DFT results

Formula  Symmetry  Case  Functional  Remark  Result
free-standing wurtzite (P6_3mc) GaN(0001) slab with 7 cation layers  -  2 × 2, OH⁻ and H⁺ adsorbed on the positive and negative faces respectively, 3 of each per cell, 1 Y for Ga per 35 Å² cell in the outermost cation layer on the positive side  r²SCAN on r²SCAN+rVV10 geometries  not checked against measurements; sensitive to the arrangement of H  change on doping in the vacuum-level step (polarization's positive face minus polarization's negative face) -0.01 eV
elementary step CH₃C(O)CHC(CH₂)O* + * → CH₂C(O)CHC(CH₂)O* + H* on Ir(100)  -  -  r²SCAN+rVV10//rev-vdW-DF2  not checked against measurements  reaction energy (each species adsorbed separately) -0.62 eV
fluorinated α-Al2O3(0001), with 15.3 bridging F per nm², then modified (O replaced by 2 F: 0.7 per nm²)  -  recoil ejection of AlF from the surface, AlF with its bridging ligands kicked collectively along the outward normal, 2 Al–O + 3 Al–F + 1 F–Al bonds to the surface, Al depth 3.50 Å below the top atom, cell area 1.37 nm², 0 K  HSE06 on r²SCAN geometries  not checked against measurements  frozen-atom removal energy (to take neutral AlF far away with every atom frozen) 14.79 eV
CuAu-I ordered InGaAs2  P-4m2  Zn on Ga's site next to interstitial H, In and Ga in alternate (001) planes (the real alloy is mostly random), charge 0, Cs symmetry  r2SCAN  -  bond length H-As (at the defect, 64-site cell, one k-point) 1.524 Å; net spin moment 0 μB